amorphous InGaZnO4 (cooled at 270 K/ps), Ga atom (bonded to 5 O; to 4 O without the defect; 3.35 Å from the defect) at an O vacancy (charge +2; the missing O was bonded to 1 In and 2 Ga; nearest metals Ga at 2.1 Å, In at 2.2 Å, Ga at 2.4 Å, Zn at 3.0 Å and Ga at 3.0 Å); LAK on r²SCAN geometries (remark: such values missed their lab check; a learned potential made the glass; includes a lasting rearrangement of the glass); quadrupole interaction constant C_Q of the ⁷¹Ga nucleus 10.1 MHz